* ZrSeTe, neutral Te vacancy in a sheet, 48-atom cell, from the pure elements: BEEF-vdW (remark: doubtful: it includes the strain energy of another functional's geometry) formation enthalpy 1.81 eV
* BaO6PbTi2 (Pmm2, orthorhombic): r²SCAN+rVV10 calculated Eg 2.22 eV